formula & symmetry & case & functional & highest power factor over relaxation time (300 K) [×10¹⁰ W/(m K² s)] & highest power factor over relaxation time (600 K) [×10¹⁰ W/(m K² s)] & highest power factor over relaxation time (900 K) [×10¹⁰ W/(m K² s)] \\
\hline
calcium oxide (CaO2) & No. 71 & electrons in the conduction band & HSE06+SOC & 14 & 45 & 77 \\